Computed values

With LAK, we obtain for vacant O site in a stack of non-crystalline HfO2 between TiN(111) contacts with 5.2×10¹⁴ more O atoms per cm² (1.3 Å from the electrode's outer plane at interface 1, at a site bonded to 1 Hf + 3 Ti, 8.6×10¹³ per cm²) (remark: one site in one model; the defect moves or rebonds away from this site) a number of Bader electrons that the electrode gains from the defect of 1.35.
With LAK, we obtain for C_O in the TiN(001)/m-ZrO2(010)/TiN(001) stack with 5.5 excess O per nm² (0.8 Å from the electrode's outer plane at interface 1, at a site bonded to 1 Ti + 2 Zr, 9.2×10¹³ per cm²) (remark: one site in one model; the defect moves or rebonds away from this site; includes another atom's leaving its site) a number of Bader electrons that the electrode gains from the defect of 0.78 and a Bader charge of the C atom of -0.38 e.